Computed values

With ωB97M-V//ωB97X-D3(BJ), we obtain for the abstraction reaction SiH₃N(CH₃)₂ + OH → SiH₂N(CH₃)₂ + H₂O in the gas phase a 298 K reaction enthalpy of -114.8 kJ mol⁻¹, a ΔrG(100 °C, 1 bar) of -117.0 kJ mol⁻¹, a ΔrG(200 °C, 1 bar) of -117.7 kJ mol⁻¹, a ΔrG(300 °C, 1 bar) of -118.3 kJ mol⁻¹ and a ΔrG(400 °C, 1 bar) of -118.9 kJ mol⁻¹.
Calculations on the vapor-phase conversion of TaF₅ to Ta(CH₃N(CH₃)NH)F₄ by protonolysis with (CH₃)₂NNH₂ (byproduct HF) with PBE0-D3(BJ)//ωB97X-D3(BJ) (remark: the same calculation in ωB97M-V missed its lab check on transition metals' reaction enthalpies) yield a 298 K reaction enthalpy of 14.3 kJ mol⁻¹.